Computed values

r²SCAN on r²SCAN+rVV10 geometries gives a surface Hf atom (bonded to 8 O; 2.1 Å below the adsorbate-free surface's top heavy atom) beside reacted F2 (split into 2 × F (on Hf)) on hydroxylated m-HfO₂(1̄11) surface with terminal OH, bridging OH and H₂O coverages of 2.3, 2.3 and 2.3 nm⁻² (adsorbed at an areal density of 0.76/nm²) (remark: other products may be lower) a Bader effective charge of hafnium in the ground state of 2.68 e and a Bader charge of Hf with the core hole (hole charge included) of 2.82 e.